DFT results

Crystal	Symmetry	Case	Theory	Result
tetragonal BeMgSi2As4	I-4	at 600 K	DFT-r2SCAN	cubic-to-harmonic force ratio in percent at classical thermal displacements 22; four-phonon scattering as a percentage of all scattering of heat-carrying phonons 18; Wigner coherence term as a percentage of total κ_L 1
tetragonal Mo4ErNa5O16	I4_1/a	at 300 K	DFT-r2SCAN	cubic-to-harmonic force ratio in percent at classical thermal displacements 15; four-phonon scattering as a percentage of all scattering of heat-carrying phonons 9; Wigner coherence term as a percentage of total κ_L 31
rhombohedral Sr2NCl	R-3m	at 300 K	DFT-r2SCAN	cubic-to-harmonic force ratio in percent at classical thermal displacements 17; four-phonon scattering as a percentage of all scattering of heat-carrying phonons 11; Wigner coherence term as a percentage of total κ_L 3
perovskite TcCaO3	-	at 600 K	DFT-r2SCAN	cubic-to-harmonic force ratio in percent at classical thermal displacements 22; four-phonon scattering as a percentage of all scattering of heat-carrying phonons 13; Wigner coherence term as a percentage of total κ_L 16
orthorhombic BiSrO2Cl	Cmcm	at 600 K	DFT-r2SCAN	cubic-to-harmonic force ratio in percent at classical thermal displacements 23; four-phonon scattering as a percentage of all scattering of heat-carrying phonons 19; Wigner coherence term as a percentage of total κ_L 14
trigonal Se	P3121	at 300 K	r2SCAN+rVV10	cubic-to-harmonic force ratio in percent at classical thermal displacements 20; four-phonon scattering as a percentage of all scattering of heat-carrying phonons 10; Wigner coherence term as a percentage of total κ_L 2
Mg7SiN6	Ibam	at 300 K	DFT-r2SCAN	cubic-to-harmonic force ratio in percent at classical thermal displacements 15; four-phonon scattering as a percentage of all scattering of heat-carrying phonons 8; Wigner coherence term as a percentage of total κ_L 11
tetragonal WHfMgO6	P4_2nm	at 600 K	DFT-r2SCAN	cubic-to-harmonic force ratio in percent at classical thermal displacements 20; four-phonon scattering as a percentage of all scattering of heat-carrying phonons 15; Wigner coherence term as a percentage of total κ_L 23
tetragonal Al4BaSb2O12	I4/m	at 300 K	DFT-r2SCAN	cubic-to-harmonic force ratio in percent at classical thermal displacements 11; four-phonon scattering as a percentage of all scattering of heat-carrying phonons 3; Wigner coherence term as a percentage of total κ_L 6
KNa2Sb	Fm-3m	at 300 K	r2SCAN+rVV10	cubic-to-harmonic force ratio in percent at classical thermal displacements 22; four-phonon scattering as a percentage of all scattering of heat-carrying phonons 15; Wigner coherence term as a percentage of total κ_L 10
cubic SnPb7Te8	Fm-3m	at 300 K	r2SCAN+rVV10	cubic-to-harmonic force ratio in percent at classical thermal displacements 26; four-phonon scattering as a percentage of all scattering of heat-carrying phonons 21
WSeS	P-3m1	at 600 K	r2SCAN+rVV10	cubic-to-harmonic force ratio in percent at classical thermal displacements 16; four-phonon scattering as a percentage of all scattering of heat-carrying phonons 5; Wigner coherence term as a percentage of total κ_L 0.00
Zr2Pd2GaBi	I-42d	at 300 K	DFT-r2SCAN	cubic-to-harmonic force ratio in percent at classical thermal displacements 15; four-phonon scattering as a percentage of all scattering of heat-carrying phonons 3; Wigner coherence term as a percentage of total κ_L 2
Zn2SeS	R3m	at 600 K	DFT-r2SCAN	cubic-to-harmonic force ratio in percent at classical thermal displacements 28; four-phonon scattering as a percentage of all scattering of heat-carrying phonons 23; Wigner coherence term as a percentage of total κ_L 2
AgNiPd2O6	C2/m	at 300 K	r2SCAN+U	cubic-to-harmonic force ratio in percent at classical thermal displacements 15; four-phonon scattering as a percentage of all scattering of heat-carrying phonons 10; Wigner coherence term as a percentage of total κ_L 5
gamma-MnP4	-	at 300 K	DFT-r2SCAN	cubic-to-harmonic force ratio in percent at classical thermal displacements 12; four-phonon scattering as a percentage of all scattering of heat-carrying phonons 2; Wigner coherence term as a percentage of total κ_L 0.00
orthorhombic Y2BaO4	Pnma	at 600 K	DFT-r2SCAN	cubic-to-harmonic force ratio in percent at classical thermal displacements 21; four-phonon scattering as a percentage of all scattering of heat-carrying phonons 9; Wigner coherence term as a percentage of total κ_L 19
monoclinic CsAsOF4	P2_1/c	at 300 K	DFT-r2SCAN	cubic-to-harmonic force ratio in percent at classical thermal displacements 15; four-phonon scattering as a percentage of all scattering of heat-carrying phonons 26; Wigner coherence term as a percentage of total κ_L 39
CaMg2Al2N4	Cm	at 300 K	DFT-r2SCAN	cubic-to-harmonic force ratio in percent at classical thermal displacements 14; four-phonon scattering as a percentage of all scattering of heat-carrying phonons 8; Wigner coherence term as a percentage of total κ_L 2
Ru2CrGe	Fm-3m	at 300 K	DFT-r2SCAN	cubic-to-harmonic force ratio in percent at classical thermal displacements 11; four-phonon scattering as a percentage of all scattering of heat-carrying phonons 9; Wigner coherence term as a percentage of total κ_L 1
monoclinic GaZn2AgSe4	Pm	at 300 K	DFT-r2SCAN	cubic-to-harmonic force ratio in percent at classical thermal displacements 22; four-phonon scattering as a percentage of all scattering of heat-carrying phonons 23; Wigner coherence term as a percentage of total κ_L 8
orthorhombic RhO2H	Pmn2_1	at 600 K	DFT-r2SCAN	cubic-to-harmonic force ratio in percent at classical thermal displacements 20; four-phonon scattering as a percentage of all scattering of heat-carrying phonons 14; Wigner coherence term as a percentage of total κ_L 1
tetragonal MnSr2AsO6	I4/m	at 600 K	r2SCAN+U	cubic-to-harmonic force ratio in percent at classical thermal displacements 20; four-phonon scattering as a percentage of all scattering of heat-carrying phonons 18; Wigner coherence term as a percentage of total κ_L 25
isoferroplatinum (Pt3Fe)	-	at 600 K	DFT-r2SCAN	cubic-to-harmonic force ratio in percent at classical thermal displacements 23; four-phonon scattering as a percentage of all scattering of heat-carrying phonons 12; Wigner coherence term as a percentage of total κ_L 7
trigonal PdZnSrF6	P312	at 300 K	DFT-r2SCAN	cubic-to-harmonic force ratio in percent at classical thermal displacements 26; four-phonon scattering as a percentage of all scattering of heat-carrying phonons 12; Wigner coherence term as a percentage of total κ_L 11
cubic CoKF3	-	at 300 K	r2SCAN+U	cubic-to-harmonic force ratio in percent at classical thermal displacements 24; four-phonon scattering as a percentage of all scattering of heat-carrying phonons 29; Wigner coherence term as a percentage of total κ_L 13
La3TaO7	P-1	at 600 K	DFT-r2SCAN	cubic-to-harmonic force ratio in percent at classical thermal displacements 21; four-phonon scattering as a percentage of all scattering of heat-carrying phonons 11; Wigner coherence term as a percentage of total κ_L 34
Pd7Se2	P21/c	at 300 K	DFT-r2SCAN	cubic-to-harmonic force ratio in percent at classical thermal displacements 27; four-phonon scattering as a percentage of all scattering of heat-carrying phonons 16; Wigner coherence term as a percentage of total κ_L 50
Mg3B7O13F boracite	-	at 600 K	DFT-r2SCAN	cubic-to-harmonic force ratio in percent at classical thermal displacements 15; four-phonon scattering as a percentage of all scattering of heat-carrying phonons 6; Wigner coherence term as a percentage of total κ_L 17
rhombohedral UBa3TlS6	R-3c	at 300 K	r2SCAN+rVV10	cubic-to-harmonic force ratio in percent at classical thermal displacements 18; four-phonon scattering as a percentage of all scattering of heat-carrying phonons 7; Wigner coherence term as a percentage of total κ_L 17
SrYCuS3	Pnma	at 600 K	DFT-r2SCAN	cubic-to-harmonic force ratio in percent at classical thermal displacements 29; four-phonon scattering as a percentage of all scattering of heat-carrying phonons 17; Wigner coherence term as a percentage of total κ_L 19
FeScIn2O6	R3	at 300 K	r2SCAN+U	cubic-to-harmonic force ratio in percent at classical thermal displacements 16; four-phonon scattering as a percentage of all scattering of heat-carrying phonons 4; Wigner coherence term as a percentage of total κ_L 3